DFT results

crystal, case, functional, remark, transition-state energy referenced to the reactants at infinite separation [eV], activation energy Ea referenced to the adsorbed state [eV], "shift of the transition-state energy by the inhibitor, inhibited less uninhibited surface, each at its best site [eV]"
amorphous SiO₂ surface with an OH density of 4.1 nm⁻², "reaction O-H* + HfCp2Cl2 → O-Hf(C5H5)2Cl* + HCl (HfCp2Cl2 = dichlorobis(cyclopentadienyl)hafnium) at a full inhibitor layer of acetic acid (bound by AcOH + OH* → C2H3O2* + H2O; 3.4 per nm²), less one molecule per cell,, 1.45 nm² supercell", rev-vdW-DF2//r2SCAN+rVV10, not checked against measurements; an unconfirmed saddle; one patch of a glass that a learned potential made; the slab has a lower form, 0.18, 1.06, 0.47